| Formula | Symmetry | Case | Functional | Work function [eV] |
|---|---|---|---|---|
| Hg2Cd | I4/mmm | (112) surface | r2SCAN | 4.13 |
| (112)-oriented PrPd5Cu2 surface | No. 139 | - | PBEsol | 4.28 |
| (100)-oriented NaCl-type tin monophosphide surface | - | - | r2SCAN | 4.35 |
| (114)-oriented PrPd5Al2 surface | No. 139 | - | r2SCAN | 4.18 |
| (100)-oriented La3CuGe2 surface | No. 62 | - | r2SCAN | 3.00 |